Computed values

formula & symmetry & functional & result \\
\hline
BaSrTi2O6 & R3m & r²SCAN & ΔE$_{f}$ -3.43 eV per atom \\
rhombohedral Ba$_{3}$Ge$_{4}$Te & R3c, #161 & HSE & theoretical band gap 1.68 eV \\